With DFT (LDA), we obtain for Nb4VRh5 (P4/mmm) a calculated electronic band gap of 0.0 eV.